{"compound": "alpha-alumina", "space_group": "R-3c, rhombohedral", "system": "Si substituting for Al neighboring an Al-site vacancy (SiAl–VAl), charge +1, spin 3/2, about C3 symmetry, nucleus: Al with 6 O at 1.84 to 1.99 Å, 1.87 Å from the atom with the most spin, mean of 3 alike", "method": "r²SCAN on HSE06 geometries", "remark": "the ground state is unsure; the isotropic part lacks core polarization", "²⁷Al Fermi contact coupling A_iso [MHz]": -6.50, "²⁷Al dipolar hyperfine coupling b (A∥ = a_iso + 2b) [MHz]": 0.35}
{"compound": "RuH₂(PF₃)₂(ads) → RuH(PF₃)₂(ads) + H(ads) on the Ru(0001) surface", "method": "optB88-vdW//rev-vdW-DF2", "remark": "the same calculation in rev-vdW-DF2 missed its lab check; a ligand is bound by another atom than usual", "Ea from the adsorbed reactant [eV]": 0.18}
{"compound": "α-gallium nitride", "system": "Pb substituting for Ga (PbGa), total spin moment of 0 μB in the +1 charge state and 1 μB in the 0 charge state", "method": "DD-r²SCAN", "charge-state transition level (1+/0) referenced to the VBM [eV]": 2.90, "charge-state transition level (1+/0) under the CBM [eV]": 0.79}
{"compound": "the gas-phase dissociative electron attachment e⁻ + HfCpBr3 → HfCpBr2⁻ + Br", "method": "r²SCAN-D4//ωB97X-D3(BJ)", "remark": "not checked against measurements; a ground state's spin is unsure", "thermochemical onset at 0 K [eV]": 3.60}
{"compound": "CoSi2", "space_group": "Fm-3m", "system": "free-standing 1.13 nm thick (110) film, 6 atomic layers, with 5 F atoms/nm² adsorbed in an ordered layer on the top face, 300 K, current along [001]", "method": "RPBE on rescaled r²SCAN geometries", "remark": "not checked against measurements", "ballistic Landauer conductance per unit width at μ − EF = -0.2 eV [G₀/nm]": 5.31, "ballistic Landauer conductance per unit width at μ − EF = -0.1 eV [G₀/nm]": 4.87, "ballistic Landauer conductance per unit width at μ − EF = +0.1 eV [G₀/nm]": 5.73, "ballistic Landauer conductance per unit width at μ − EF = +0.2 eV [G₀/nm]": 5.42}
{"compound": "Ga-Zn-O in the amorphous phase (Ga:Zn at. ratio 1:1)", "system": "Zn atom (neighbours O at 1.91, 1.94, 2.00 and 2.13 Å; nearest metal Zn at 2.77 Å; 5.2 Å from the defect) at an O vacancy (charge +1; the missing O was bonded to 1 Ga and 3 Zn; nearest metals Ga at 1.9 Å, Zn at 2.5 Å, Zn at 2.6 Å, Zn at 2.7 Å and Ga at 3.6 Å)", "method": "r²SCAN", "remark": "not checked against measurements; a learned potential made the glass; the isotropic part lacks core polarization; this form is never the stable one in HSE06", "Fermi contact term a_iso for ⁶⁷Zn [MHz]": 9.2, "smallest-magnitude principal value of the ⁶⁷Zn hyperfine tensor [MHz]": 8.4, "intermediate-magnitude principal value of the ⁶⁷Zn hyperfine tensor [MHz]": 8.7, "zinc-67 principal hyperfine parameter A of largest magnitude [MHz]": 10.6}
{"compound": "gaseous ReO2(NMe2)", "system": "name: (dimethylamido)dioxorhenium", "method": "ωB97M-V//ωB97X-D3(BJ)", "ground-state spin multiplicity (2S + 1)": 1}
{"compound": "F_O defect in amorphous InGaZnO₄", "system": "where the host O had bonds of 1.86 Å to Ga, 1.97 Å to Zn and 2.21 Å to In", "method": "DD-PBE0", "remark": "a learned potential made the glass; not checked against measurements; one site in one model; includes a lasting rearrangement of the glass", "charge-state transition level (1+/1−) under the CBM [eV]": -0.45}
{"compound": "one H2 molecule on free-standing graphene with a 21.8° tilt boundary of pentagons and heptagons", "system": "at the equilibrium physisorption geometry", "method": "r²SCAN+rVV10", "distance between the center of mass and the sheet midplane [angstrom]": 2.96, "in-plane distance from the molecule's centre of mass to the defect centre [angstrom]": 0.05, "acute angle between the molecule's axis and the sheet's normal [degrees]": 84, "QTAIM charge of the molecule [e]": 0.00, "smallest separation between hydrogen in the molecule and carbon in the sheet [angstrom]": 3.12, "H-H bond length in the molecule [Å]": 0.744}
{"compound": "AlH(CH₃)Cl on Al-terminated Al₃Ta(110)", "method": "rev-vdW-DF2", "adsorbate Al–Cl bond length [angstrom]": 2.36, "adsorbate Al–H bond length [angstrom]": 1.81}
{"compound": "gas-phase reaction SnMe3(NiPr2) → SnMe3(NHiPr) + propene", "method": "PBE0-D3(BJ)", "remark": "not checked against measurements", "ΔH_rxn at 298 K [kJ/mol]": 70.4, "ΔS(298 K, 1 bar) for the reaction [J/(mol K)]": 195}
{"compound": "aqueous cleavage of the Ge-Ge bond of GeH3-GeH3 (a cluster model of germanium) by water", "system": "+3 explicit H2O, pure H2O, direct, no adduct", "method": "r²SCAN-D4/SMD//B3LYP-D4", "remark": "this method missed its lab check; the change with temperature is unreliable; rough, as its top isn't a saddle; ωB97M-V's barriers for Ge and SiGe are far above those from measured etch rates", "log10 of the Eyring rate constant per bond (s⁻¹) in pure water at 80 °C": -12.6, "log10 of the Eyring rate constant per bond (s⁻¹) in pure water at 160 °C": -9.0}
{"compound": "rutile TiO2", "system": "(111) film at -1% biaxial strain, space group C2/m", "method": "r²SCAN+rVV10", "remark": "not checked against measurements", "deformation energy vs. the unstressed lattice [meV per formula unit]": 8.7, "mean in-plane stress (positive for tension) [GPa]": -4.6}
{"compound": "gas-phase reaction Si(NHEt)(NMe2)3 → Si(NH2)(NMe2)3 + C2H4", "method": "ωB97M(2)//PBE0-D3(BJ)", "remark": "not checked against measurements", "single-step enthalpy barrier at 298 K [kJ/mol]": 290.6}
{"compound": "Al at the Σ5 symmetric tilt grain boundary on the (210) plane with [001] tilt axis in fcc Rh", "system": "most open Rh substitutional site, solute coverage 1/0.81 nm⁻²", "method": "r²SCAN", "remark": "this method missed its lab check", "impurity segregation energy with respect to the substitutional position in bulk Rh (negative = attractive) [eV]": 0.20}
{"compound": "Al₀.₂₅Ga₀.₇₅N coherently grown on (0001)-oriented GaN", "system": "Al atom (bonded to 4 N at 1.90 Å; 1.0 Å into the Al0.25Ga0.75N from the interface at the N face (000-1) of GaN) in a stack", "method": "PBEsol ΔSCF on HSE06 geometries", "remark": "atoms' shifts narrowly missed their lab check; one small model of the interface; the alloy is an ordered stand-in; the frozen core made Al's shifts 12% off in test molecules", "ΔEB(Al 2p) referenced to the average line position inside the Al₀.₂₅Ga₀.₇₅N [eV]": -0.02, "Al 2p core-level shift in the initial-state approximation, referenced to the mean line inside the Al₀.₂₅Ga₀.₇₅N [eV]": -0.02, "Al 2p binding-energy shift due to final-state effects (reference: average line inside the Al₀.₂₅Ga₀.₇₅N) [eV]": 0.00}
{"compound": "amorphous In-Ga-Zn-O (In:Ga:Zn = 1:3:2)", "system": "O atom (of a hydroxyl; neighbours Zn at 2.01 Å (which has 4 O), Ga at 2.03 Å (4 O); H at 0.984 Å; 0.98 Å from the defect) at interstitial H (charge -1; as a hydroxyl; nearest metals Zn at 2.6 Å, Ga at 2.6 Å, Ga at 2.7 Å, In at 3.3 Å and In at 3.3 Å)", "method": "r²SCAN ΔSCF", "remark": "a learned potential made the glass; metals trap two of the electrons, and in HSE06 such forms are almost never as stable as charge +1; without the cell's charged background, about 0.2 eV higher per unit of positive charge", "ΔBE(O 1s) relative to the O mean in the defect-free film [eV]": 0.94}
{"compound": "reaction CH₂CHC(C)O* + O* → CHCHC(C)O* + OH* on the Mo(321) surface", "method": "rev-vdW-DF2", "remark": "not checked against measurements", "reaction energy for separately adsorbed reactants and products [eV]": 0.21}
{"compound": "the reaction CHOH* → HCO* + H* on Al/Sc-terminated Al3Sc(111)", "method": "harmonic transition-state theory on RPBE//rev-vdW-DF2", "log10 of the forward rate constant in s⁻¹ at 200 °C": 7.1, "log10 of the forward rate constant in s⁻¹ at 300 °C": 8.1, "log10 of the forward rate constant in s⁻¹ at 400 °C": 8.9, "base-10 logarithm of the per-site reverse rate constant in s⁻¹ at 300 °C and unit coverages": 3.1}
{"compound": "interstitially incorporated Ru in amorphous ZrO₂", "system": "midgap Fermi level", "method": "DD-PBE0 on r²SCAN geometries", "remark": "not checked against measurements; a learned potential made the glass", "thermodynamically stable charge state [e]": 2}
{"compound": "gas-phase dissociative electron attachment e⁻ + AlCl(NMe2)2 → Al(NMe2)2⁻ + Cl", "method": "r²SCAN-D4//ωB97X-D3(BJ)", "remark": "not checked against measurements", "thermochemical onset at 0 K [eV]": 4.09}
{"compound": "monoclinic HfO2(001) between Ti3AlC(001) electrodes", "system": "model's 16 C atoms bonded to six Ti in the electrode in a stack", "method": "PBEsol on r²SCAN geometries", "remark": "atoms' shifts narrowly missed their lab check; one small model of the interface; the stack's own moments are left out", "mean C 1s XPS binding-energy shift (initial-state approximation, referenced to the mean line position inside the electrode) [eV]": 0.00, "lowest C 1s binding energy shift in the initial-state approximation, relative to the average binding energy in the electrode interior [eV]": -0.07, "highest initial-state C 1s chemical shift referenced to the mean peak position inside the electrode [eV]": 0.09}
{"compound": "gas-phase reaction CuCp2 → CuCp + Cp", "method": "ωB97M(2)//PBE0-D3(BJ)", "remark": "not checked against measurements", "DH_298 (bond dissociation enthalpy) [kJ/mol]": 207.8}
{"compound": "rutile TiO2 with 4 interstitial H and 1 Ti vacancy in 16 formula units", "system": "minimum-energy configuration among those sampled, fully optimized, C2/m symmetry, axes as in undistorted rutile, ordered a ≤ b", "method": "PBEsol on r²SCAN+rVV10 geometries", "remark": "this method missed its lab check", "clamped-ion permittivity ε∞,a": 6.71, "high-frequency relative permittivity ε∞ in the b direction": 6.71, "ε^∞_cc": 8.02}